{"formula": "In-Ga-O in the amorphous phase (In:Ga at. ratio 2:1)", "case": "O atom (bonded to 3 In; 2.92 Å from the defect) at interstitial H (charge -1; as H on metal; nearest metals Ga at 1.6 Å, In at 2.3 Å, In at 2.9 Å, In at 3.5 Å and In at 3.6 Å)", "xc": "r2SCAN meta-GGA", "remark": "such values missed their lab check; a learned potential made the glass; usually not the lowest form at this charge; includes a lasting rearrangement of the glass", "NQCC C_Q for ¹⁷O [MHz]": 4.24, "quadrupolar asymmetry parameter ηQ": 0.32}
{"formula": "Si2N2O", "sg": "Cmc2_1", "case": "Mn substitutional on Si (Mn(Si)), charge -1, spin 2, about C1 symmetry, nucleus: Mn with 1 O at 1.81 Å and 3 N at 1.87 to 1.96 Å, part of the defect and with the most spin", "xc": "HSE06 hybrid DFT", "remark": "transition-metal guests' couplings missed their lab check; the orbital term is left out, and may be large", "A_iso(⁵⁵Mn) [MHz]": -110, "uniaxial hyperfine parameter b of manganese-55 (defined by A∥ = a + 2b) [MHz]": -23.5}
{"formula": "cubic Y2O3", "case": "Sb substitutional on Y (Sb(Y)), on the Y site with 6 O neighbours at a mean 2.28 Å, net spin 0 μB at charge -2 and 1 μB at charge -3", "xc": "HISS", "remark": "it has rearranged away from the named sites; one charge is never the lowest (negative U); such values missed their lab check", "Franck–Condon energy EFC in final charge state -2, from the ground-state geometry of initial charge state -3 [eV]": 2.09}
{"formula": "dissociation of [Ce(C2H3O2)2(H2O)6]⁺ into [Ce(C2H3O2)2(OH)(H2O)3], 2 H2O and H⁺ in aqueous solution", "case": "ligand, in any protonation state: acetate", "xc": "ωB97M-V/SMD//B3LYP-D4 with no outer waters and a literature proton hydration energy", "remark": "this method missed its lab check; the method's mean absolute error on like measurements is 4.1 log units", "acid dissociation constant (pKa) at 25 °C": 9.3, "ΔG°_rxn(25 °C) [kJ mol⁻¹]": 53.1}
{"formula": "TiN(111) with a complete NH monolayer at the would-be N positions", "case": "O atom (in C9H21O3Ti; bonded to C and Ti; accepting an H bond from N; one of 3 alike) of the adsorbed product of the step N-H* + Ti(OiPr)4 → N-Ti(OiPr)3* + iPrOH, coverage 1.08 per nm²", "xc": "r2SCAN on r2SCAN+rVV10 geometries", "remark": "an idealized termination; the product may have lower forms", "net Bader charge of the oxygen atom in the ground state [e]": -1.18}
{"formula": "glassy HfSiO4", "case": "reaction Si-O + HCl → Si-Cl + H-O of one molecule with one Si-O bond, at one 1.65 Å bond picked as typical, with the attacked Si bonded to 4 O, and the leaving O to 1 Si and 2 Hf at angles of 95° and 127° to the bond, in the product", "xc": "r2SCAN+rVV10", "remark": "a learned potential made the glass; other bonds change too; the molecule splits at another bond first", "Bader atomic charge Q of the attacked silicon centre [e]": 3.17, "Bader charge of the leaving oxygen [e]": -1.32, "q_Bader(Cl of the molecule) [e]": -0.74, "q_Bader(transferred H) [e]": 0.63}
{"formula": "an antiparallel bilayer of Bi2Te3 sliding from AbCaB CbAcB to AbCaB AcBaC stacking", "case": "sites lettered from the bottom, anions in capitals", "xc": "r2SCAN+rVV10", "fixed lattice constant (a = a_monolayer) [Å]": 4.370}
{"formula": "otherwise clean Si0.5Ge0.5(001)-2×1, strained to the lattice of Si (−2.0%)", "case": "reaction SnH3* → SnH2* + H* (decomposition of an adsorbed fragment; the group's H moves to a surface Si atom that is three or more bonds from its site, and its Sn atom bonds to a surface Si atom that is two bonds from its site) at the two atoms of one dimer (Si-SnH3 and Si-H), 2.36 nm² cell", "xc": "transition-state theory on rev-vdW-DF2//r2SCAN+rVV10", "remark": "r2SCAN+rVV10 missed its lab check on barriers; a state with two lone dangling bonds may have a lower, spin-polarized form; one random arrangement of the alloy", "base-10 logarithm of the barrier-crossing rate constant in s⁻¹ at 400 °C": 10.5, "base-10 logarithm of the barrier-crossing rate constant in s⁻¹ at 600 °C": 11.0, "base-10 logarithm of the barrier-crossing rate constant in s⁻¹ at 800 °C": 11.2, "base-10 logarithm of the barrier-crossing rate constant in s⁻¹ at 1000 °C": 11.4}
{"formula": "Ga-Zn-O in the amorphous phase (Ga:Zn at. ratio 1:5)", "case": "O atom (neighbours Ga at 1.81 Å (which has 4 O), Zn at 1.93 Å (3 O), Zn at 1.96 Å (4 O); 2.93 Å from the defect) at an O vacancy (charge +1; the missing O was bonded to 1 Ga and 3 Zn; nearest metals Ga at 1.7 Å, Zn at 2.0 Å, Zn at 2.6 Å, Zn at 2.8 Å and Ga at 3.2 Å)", "xc": "LAK on r2SCAN geometries", "remark": "a learned potential made the glass; this form is never the stable one in HSE06", "l = 0 component of the spin population in the atom's PAW augmentation sphere [electrons]": 0.003, "spin-up minus spin-down p occupancy of the atom's PAW sphere [electrons]": 0.041}
{"formula": "CHCCCHCHCC adsorbed on Rh(100)", "xc": "optB88-vdW//rev-vdW-DF2", "remark": "the same calculation in rev-vdW-DF2 missed its lab check", "ΔE_form (ref. CH4(g) and H2(g)) [eV]": 7.20}
{"formula": "initially bare Al(100), after adsorbing 3.1 Br per nm²", "case": "1.27 nm² cell", "xc": "r2SCAN+rVV10", "remark": "a rebuilt layer, which a real surface needn't reach", "pre-modification mean Bader charge, lifted surface Al bonded to 1 added Br [e]": 0.00, "mean Al–Al back-bond length before modification (intact bonds, lifted surface Al bonded to 1 added Br) [Å]": 2.821, "mean length after the modification step of the back bonds to aluminum that remain intact, at a lifted surface aluminum atom bonded to 1 of the added bromine atoms [Å]": 2.656}
{"formula": "molybdenum (100) surface, bare before adsorption, with 1.3 × 10¹⁴ Br atoms/cm² adsorbed", "case": "removal of one surface atom as Mo(g), 0.79 nm² cell", "xc": "RPBE//r2SCAN+rVV10", "remark": "not checked against measurements; a rebuilt layer, which a real surface needn't reach; an upper bound; r2SCAN+rVV10's magnetism here may be an artefact", "removal energy of the most easily removed site found, with surface species providing any ligands [eV]": 5.97}